Q: What does DD-PBE0 on HSE06 geometries give for C at the O position complexed with Ti at the Hf position in monoclinic HfO2 (charge -1, spin 1/2, on the O site with 4 Hf at a mean 2.20 Å, about C1 symmetry, nucleus: O with 3 Hf at 2.09 to 2.22 Å and 1 Ti at 2.36 Å, 2.64 Å from the atom with the most spin) (remark: this charge is never the stable one)?
A: The ¹⁷O Fermi contact term is -14.7 MHz, the ¹⁷O dipolar hyperfine coupling T (A∥ = a_iso + 2T) is -3.97 MHz, the electric quadrupole interaction constant eQV_zz/h of O-17 is -1.09 MHz and the atomic spin population (Voronoi partitioning) is 0.026 electrons.

Task: estimate the r2SCAN on HSE06 geometries result for Cl on O's site next to interstitial O in α-Al2O3 (space group R-3c) (charge 0, spin 1/2, about C1 symmetry, nucleus: O with 3 Al at 1.84 to 1.95 Å and 1 O at 1.86 Å, part of the defect and with the most spin) (remark: this charge is never the stable one; in a test radical the isotropic part was over 25% off the all-electron value).
Answer: ¹⁷O Fermi contact term -89.0 MHz and ¹⁷O dipolar hyperfine coupling T (A∥ = a_iso + 2T) -84.3 MHz

Task: estimate the HSE06 result for W at the Zr position in monoclinic ZrO2 (space group No. 14) (charge 0, spin 1, about C1 symmetry, nucleus: O with 1 W at 2.15 Å and 3 Zr at 2.16 to 2.27 Å, 2.15 Å from the atom with the most spin).
Answer: ¹⁷O Fermi contact term 0.74 MHz, ¹⁷O dipolar hyperfine coupling T (A∥ = a_iso + 2T) 2.14 MHz, electric quadrupole interaction constant eQV_zz/h of O-17 -1.98 MHz, η_Q 0.39, atomic spin population (Voronoi partitioning) 0.061 electrons and p-projected spin magnetization within the atom's PAW sphere 0.014 electrons

Q: What does r2SCAN on HSE06 geometries give for Mg at the Hf position complexed with an O vacancy in HfZrO4 (space group No. 7) (polar orthorhombic phase, Hf and Zr in alternate (001) planes, charge +1, spin 1/2, on the O site with 2 Hf and 1 Zr at a mean 2.11 Å, about C1 symmetry, nucleus: O with 1 Hf at 2.09 Å and 2 Zr at 2.09 to 2.15 Å, 2.62 Å from the atom with the most spin) (remark: this charge is never the stable one; in a test radical the isotropic part was over 25% off the all-electron value)?
A: The ¹⁷O Fermi contact term is -7.38 MHz and the ¹⁷O dipolar hyperfine coupling T (A∥ = a_iso + 2T) is -6.77 MHz.